Crystal & System & Theory & Remark & Result \\
\hline
amorphous Si4O5N2 & one Cl2 molecule, at one cell's lowest site, centred 3.03 Å from the nearest atom of the undisturbed glass, closest contact Cl to O 2.96 Å, at rest & r²SCAN+rVV10 & a learned potential made the glass; for the intact gas, which may also react with the glass & net AIM charge on the molecule 0.00 e; molecular bond length d 1.982 Å; largest shift in position of a host atom 0.09 Å; glass strain energy 0.04 eV \\
amorphous SiO$_2$ network & one HCl molecule, single-cell bottleneck in a ring containing 7 silicon and 7 oxygen atoms, center-to-nearest-atom distance 2.22 Å in the pristine glass, closest approach 2.04 Å between H and O, evaluated at the transition state & r²SCAN+rVV10 & a learned potential made the glass & net AIM charge on the molecule -0.01 e; molecular bond length d 1.271 Å; largest shift in position of a host atom 0.40 Å; glass strain energy 0.61 eV \\
porous organosilicate glass (SiCOH) with a CH3:Si ratio of 2:3 (Si$_{27}$C$_{18}$O$_{45}$H$_{54}$ model) & one CO2 molecule, transition-state structure in one cell's limiting constriction, whose centre lies 2.39 Å from the nearest atom of the undistorted network, shortest contact 2.54 Å from guest O to host H & r²SCAN+rVV10 & the glass is a bond-switching model; the gas only turns or shifts at the saddle; a lower path may be missing; the top is approximate, as no saddle converged & net AIM charge on the molecule -0.01 e; longest molecular bond length 1.170 Å; largest shift in position of a host atom 0.39 Å; glass strain energy 0.02 eV \\
hydrogenated amorphous silicon carbonitride (a-SiCN:H, 39 at.% H, Si$_{36}$N$_{22}$C$_{28}$H$_{54}$ cell) & one CO2 molecule, TS at the diffusion bottleneck of one supercell, ring containing 13 Si, 10 C and 3 N, centred 1.98 Å from the nearest atom of the undistorted network, closest approach O···H 2.27 Å & r²SCAN+rVV10 & the glass is a bond-switching model; for the intact gas, which may also react with the glass & net AIM charge on the molecule -0.04 e; longest molecular bond length 1.169 Å; largest shift in position of a host atom 0.86 Å; glass strain energy 0.22 eV \\
methyl-terminated OSG (SiCOH) with Me/Si = 1.0 (Si$_{22}$C$_{22}$O$_{33}$H$_{66}$ cell) & one CH4 molecule, transition state with a closest contact of 2.06 Å between two H atoms, at the bottleneck of one cell, centered 1.88 Å from the nearest atom of the glass before insertion & r²SCAN+rVV10 & the glass is a bond-switching model; what the saddle joins is unconfirmed; the top is approximate, as no saddle converged & net AIM charge on the molecule 0.00 e; longest molecular bond length 1.091 Å; largest shift in position of a host atom 1.66 Å; glass strain energy 0.41 eV \\
phosphosilicate glass with one P to eight Si (modelled as Si32P4O74) & one HF molecule, at one cell's lowest site, centred 2.35 Å from the nearest atom of the undisturbed glass, closest contact H to O 1.47 Å, at rest & r²SCAN+rVV10 & the glass is a bond-switching model & net AIM charge on the molecule -0.06 e; molecular bond length d 0.978 Å; largest shift in position of a host atom 0.26 Å; glass strain energy 0.13 eV \\
organosilica glass (SiCOH) with Si:CH3 = 3:1 (model composition Si$_{30}$C$_{10}$O$_{55}$H$_{30}$) & one N2 molecule, transition-state structure in one cell's limiting constriction, whose centre lies 1.34 Å from the nearest atom of the undistorted network, shortest contact 2.47 Å from guest N to host H & r²SCAN+rVV10 & the glass is a bond-switching model & net AIM charge on the molecule -0.02 e; molecular bond length d 1.112 Å; largest shift in position of a host atom 1.35 Å; glass strain energy 0.54 eV \\
amorphous Si$_{42}$C$_{10}$O$_{64}$ cell representing H-free SiOC with 9 at.% C & one Cl2 molecule, at rest in the lowest-energy site of one cell, centered 3.33 Å from the nearest atom of the pristine glass, shortest contact Cl–O 2.76 Å & r²SCAN+rVV10 & the glass is a bond-switching model; for the intact gas, which may also react with the glass & net AIM charge on the molecule 0.00 e; molecular bond length d 1.988 Å; largest shift in position of a host atom 0.02 Å; glass strain energy 0.01 eV \\
Si$_{40}$O$_{40}$N$_{18}$C$_{10}$H$_{14}$ model of amorphous SiOCN with 11 at.% hydrogen & one HCl molecule, transition-state structure in one cell's limiting constriction, whose centre lies 1.96 Å from the nearest atom of the undistorted network, shortest contact 2.07 Å from guest H to host O & r²SCAN+rVV10 & the glass is a bond-switching model; for the intact gas, which may also react with the glass & net AIM charge on the molecule 0.00 e; molecular bond length d 1.283 Å; largest shift in position of a host atom 0.31 Å; glass strain energy 0.13 eV \\
amorphous hydrogenated silicon carbide (a-SiC:H) containing 42 at.% hydrogen (Si$_{40}$C$_{44}$H$_{60}$ model) & one triplet O2 molecule, at rest in the lowest-energy site of one cell, centered 2.07 Å from the nearest atom of the pristine glass, shortest contact O–H 1.97 Å & r²SCAN+rVV10 & the glass is a bond-switching model; the search can miss sites where the gas takes an electron or reacts & net AIM charge on the molecule -0.11 e; fraction of the free-molecule spin retained on the molecule 0.95; molecular bond length d 1.231 Å; largest shift in position of a host atom 0.15 Å; glass strain energy 0.07 eV \\
hydrogenated amorphous silicon carbonitride (a-SiCN:H, 21 at.% H, Si$_{46}$N$_{32}$C$_{26}$H$_{28}$ cell) & one CO molecule, TS at the diffusion bottleneck of one supercell, ring containing 9 Si, 4 C and 5 N, centred 1.4 Å from the nearest atom of the undistorted network, closest approach O···H 1.93 Å & r²SCAN+rVV10 & the glass is a bond-switching model; for the intact gas, which may also react with the glass & net AIM charge on the molecule -0.11 e; molecular bond length d 1.146 Å; largest shift in position of a host atom 0.84 Å; glass strain energy 0.86 eV \\
borophosphosilicate glass with three B and two P to 14 Si (modelled as Si28B6P4O75) & one HCl molecule, at one cell's bottleneck, in a ring of 8 Si, 2 B, 1 P and 11 O atoms, centred 1.31 Å from the nearest atom of the undisturbed glass, closest contact H to O 2.19 Å, at the transition state & r²SCAN+rVV10 & the glass is a bond-switching model; for the intact gas, which may also react with the glass & net AIM charge on the molecule 0.01 e; molecular bond length d 1.284 Å; largest shift in position of a host atom 1.77 Å; glass strain energy 1.20 eV \\
amorphous SiBCN with 8% H (modelled as Si28B24N54C8H10) & one triplet O2 molecule, at one cell's lowest site, centred 3 Å from the nearest atom of the undisturbed glass, closest contact O to H 2.94 Å, at rest & r²SCAN+rVV10 & the glass is a bond-switching model; bonds of the glass change; the search can miss sites where the gas takes an electron or reacts; counted from a lower form of the glass & net AIM charge on the molecule -0.06 e; fraction of the free-molecule spin retained on the molecule 0.99; molecular bond length d 1.228 Å; largest shift in position of a host atom 0.76 Å; glass strain energy 0.00 eV \\
amorphous ZrO$_2$ network & one H2 molecule, single-cell bottleneck in a ring containing 4 zirconium and 4 oxygen atoms, center-to-nearest-atom distance 0.64 Å in the pristine glass, closest approach 1.90 Å between H and O, evaluated at the transition state & r²SCAN+rVV10 & a learned potential made the glass; bonds of the glass change; for the intact gas, which may also react with the glass & net AIM charge on the molecule -0.04 e; molecular bond length d 0.766 Å; largest shift in position of a host atom 1.69 Å; glass strain energy 1.29 eV \\
amorphous Si$_2$N$_2$O network & one N2 molecule, at rest in the lowest-energy site of one cell, centered 3.21 Å from the nearest atom of the pristine glass, shortest contact N–O 3.08 Å & r²SCAN+rVV10 & a learned potential made the glass; for the intact gas, which may also react with the glass & net AIM charge on the molecule -0.03 e; molecular bond length d 1.113 Å; largest shift in position of a host atom 0.02 Å; glass strain energy 0.00 eV \\